crystal & symmetry & system & method & remark & result & experiment \\
\hline
chalcopyrite ZnSiAs$_2$ & - & - & mBJ & - & calculated width of the largest electronic gap close to E$_F$ 1.773 eV; calculated E$_{gap}$ (HOMO-LUMO) 1.773 eV & band gap = 1.7 eV (chalcopyrite, 298 K) \\
TaPd & P4/nmm & (110)-oriented surface, 4.6 Å thick film & MGGAC & - & DOS near E$_F$ (about ±0.2 eV) 1.077 states/eV per atom & - \\
In4Ga3AlP8 & Cm & neutral P vacancy (next to 1 Al and 3 In), 32-atom cell & HSE06 & doubtful & calculated width of the largest electronic gap close to E$_F$ 0.718 eV; net spin magnetic moment per cell 0.000 Bohr magnetons; largest atomic spin magnetic moment 0.000 Bohr magnetons & - \\
TiFeCoSn & F-43m & (110) surface, 8.5 Å film & SOGGA & - & magnetic moment 0.42 μ_B/atom & - \\
Rh$_3$Zn$_2$Al & Cmmm & (010)-oriented surface, 12.6 Å thick film & PBEsol & - & E$_{surf}$ 2.24 J m⁻² & - \\
LiSr$_2$SiO$_4$F & P2$_1$/m & Pt$_{\mathrm{Li}}$, 1/4 substitution & r2SCAN & - & ΔE$_{sub}$ 6.45 eV & - \\
HgZn$_2$Se$_3$ & Cc & (010)-oriented surface, 18.5 Å thick film & PBEsol & - & E$_{surf}$ 0.30 J m⁻² & - \\
TaFeRhZn & F-43m & (110)-oriented surface, 10.6 Å thick film & vdW-DF & - & DOS near E$_F$ (about ±0.2 eV) 0.621 states/eV per atom; DOS spin polarization near E$_F$ -37.43 %; largest atomic spin magnetic moment 2.146 Bohr magnetons & - \\
HfTiMoPd & P4mm & (110) surface, 6.8 Å film & r2SCAN & - & DOS near E$_F$ (about ±0.2 eV) 0.961 states/eV per atom & - \\
SrZnBiH & P3m1 & (11-20)-oriented surface, 11.2 Å thick film & r²SCAN+D4 & - & calculated smallest direct gap 1.488 eV & - \\
MgHgTe2 & P-4m2 & neutral Te vacancy, 32-atom cell, from the pure elements & r2SCAN & - & formation energy 2.34 eV & - \\
As$_2$Se$_3$ & P-3m1 & sheet, 2 ML & LDA & - & ionization potential (IP) 5.34 eV & - \\